First-principles data

| crystal | case | method | remark | H trapping energy relative to the H interstitial 5.1 Å into GaN (positive = bound), E_F = E_C of GaN [eV] |
|---|---|---|---|---|
| C on Ga's site with added H near the interface of Al2O3 on GaN(0001) | Ga-face GaN(0001)/Al2O3, interface no. 1, 5.9 Å on the GaN side | HSE06 | one site in one model; not checked against measurements | 2.93 |